Calculated properties

With r²SCAN, we obtain for CoRu (Pmma) an energy gain of the most stable spin configuration, collinear or otherwise, over ferromagnetic alignment of 28 meV per magnetic atom.
With r²SCAN+U, we obtain for Ni3(AsO4)2 (Cmce) an energy gain of the most stable spin configuration, collinear or otherwise, over ferromagnetic alignment of 6 meV per magnetic atom.
With r²SCAN, we obtain for AlFe3Zr2 (P6_3/mmc, No. 194) an energy gain of the most stable spin configuration, collinear or otherwise, over ferromagnetic alignment of 15 meV per magnetic atom.
With r²SCAN, we obtain for Heusler Co2MnSn an energy gain of the most stable spin configuration, collinear or otherwise, over ferromagnetic alignment of 0.0 meV per magnetic atom.
Calculations on Mn2O7Y2 (Fd-3m, No. 227) with r²SCAN+rVV10 yield an energy gain of the most stable spin configuration, collinear or otherwise, over ferromagnetic alignment of 0.0 meV per magnetic atom.
Calculations on MnGe (P213) with r²SCAN yield an energy gain of the most stable spin configuration, collinear or otherwise, over ferromagnetic alignment of 19 meV per magnetic atom.
With r²SCAN, we obtain for MnCr2O4 (Fd-3m) an energy gain of the most stable spin configuration, collinear or otherwise, over ferromagnetic alignment of 48 meV per magnetic atom.